1. fcc Zr: LDA density of states within about 0.4 eV of the Fermi level 1.361 states/eV per atom
2. PtAu (R-3m): PBEsol volume 16 Å³ per atom
3. MgScPdSn (F-43m): r2SCAN+rVV10 density of states within about 0.2 eV of the Fermi level 0.376 states/eV per atom
4. NbMo2Se2Te4 (P3m1), (0001) biaxial strain, ε = -1.5%: r2SCAN density of states within about 0.2 eV of the Fermi level 0.508 states/eV per atom
5. V (Im-3m), -0.75% [111] uniaxial strain: PBEsol resistivity at 300 K 24 μΩ cm [experiment: unstrained V (bcc, Im-3m): resistivity 20 μΩ cm (300 K)]
6. CsNaLiSb (R3m): PET-OMAD-S+D3(BJ) (machine-learned potential) (remark: without LO-TO splitting) top optical phonon 316 cm⁻¹
7. In2GaAlSb4 (P-4m2): r2SCAN0 calculated band gap 1.6 eV
8. BeO (F-43m): TPSS calculated smallest direct gap 7.708 eV [experiment: BeO (P63mc): band gap 10.6 eV]
9. Mg3Y3IrSi2 (P-62m): optB86b-vdW volume 21 Å³ per atom
10. Ga5P4As (I-4m2): LDA hole mass (harmonic mean over directions) 0.176 m_e, shear modulus (Hill average) 54.11 GPa, Young's modulus (Hill average) 134.3 GPa, elastic constant C11 168.2 GPa, elastic constant C12 30.35 GPa
11. InAl3P2As2 (R3m), +2% biaxial strain in the (0001) plane: HSE06 calculated smallest direct gap 2.264 eV, energy relative to the unstrained cell 9.418 meV/atom, mean in-plane stress, positive in tension 3.194 GPa
12. ScSb3Se3Te3 (Pm): LDA (remark: doubtful: it includes the strain energy of another functional's geometry) energy of formation -0.5 eV per atom
13. ordered Ta0.5Nb0.5W (C2/m), at the lattice parameters of TaW2Mo: r2SCAN+rVV10+SOC density of states within about 0.2 eV of the Fermi level 0.695 states/eV per atom, mean Fermi velocity 6.409 10⁵ m/s
14. BaRh2GaAs (I4mm): PBEsol lowest optical phonon at the zone centre (negative if imaginary) 94.76 cm⁻¹
15. BaYZn4 (Immm): vdW-DF3-opt2 volume 23 Å³ per atom
16. Al3N2P (P3m1): r2SCAN (remark: without LO-TO splitting) top optical phonon 732 cm⁻¹
17. CePdBi (P6_3/mmc): r2SCAN volume 26 Å³ per atom
18. PbGe7 (I-42m): optPBE-vdW density of states within about 0.2 eV of the Fermi level 0.047 states/eV per atom
19. SiSn (P63mc), -1% biaxial strain in the (0001) plane: GFN1-xTB (tight binding) volume 27 Å³ per atom
20. RbCO3 (R-3c), -1.2% biaxial strain in the (11-20) plane: PBEsol (remark: doubtful: the result may have an error that comes from the set-up or the analysis; without LO-TO splitting) top optical phonon 1436 cm⁻¹
21. BaZnAgSnGe (Imm2): HSEsol volume 24 Å³ per atom
22. CrB-type YSi, -1.5% [010] uniaxial strain: HSE06 volume 21 Å³ per atom
23. Zn3CdS4 (P-43m): PBEsol mean electronic relative permittivity 6.188, long-wavelength refractive index (mean over directions) 2.488, birefringence (extraordinary less ordinary index) 0.000
24. LiH3SO (C2/m): RPA@r2SCAN (remark: doubtful: the cell and its end members may not have kept one structure) energy of mixing from LiH3O2 and LiH3S2 in the C2/m structure 84.20 meV/atom